Within DFT-r2SCAN, monoclinic Sc4PSeS2 (No. 10) is found to have a volume of 19 Å³/atom.
Within MACE-MPA-0 (machine-learned potential), NbVZr2Ti4As4 (Amm2) (remark: without LO-TO splitting) is found to have a highest zone-center phonon frequency of 318 cm-1.